Computed values

Compound & Symmetry & Functional & Magnetic moment [μ_B/atom] \\
\hline
Li2PbTcCl8 & P-1, no. 2 & r²SCAN+rVV10 & 0.0 \\
Ba2ScTcO6 & C2/m, no. 12 & r2SCAN & 0.0 \\
Ti5Se8 & C2/m, no. 12 & r2SCAN & 0.0 \\
TlNiF6 & P-1 & r²SCAN+U & 0.1 \\
KMnBr4 & P-1, no. 2 & r²SCAN+U+rVV10 & 0.0 \\
V2Fe3Pt4 & C2/m, no. 12 & r2SCAN & 0.7 \\
Ca2TiWO6 & P21/c & r²SCAN+U & 0.0 \\
K2CuP2O7 & Pnma, no. 62 & r²SCAN+U & 0.0 \\